| formula | symmetry | theory | lowest optical phonon at the zone centre (negative if imaginary) [cm⁻¹] | electron-phonon coupling constant λ | electrons' mean free path at 300 K [nm] |
|---|---|---|---|---|---|
| RuPt3 | Cmmm | r2SCAN meta-GGA | 80.67 | 0.593 | 3.250 |